When the (11-20) surface of ZnAl4As4Se [R3m] (4.0 Å film) is calculated with GGA-PBEsol, the electron affinity is 3.73 eV.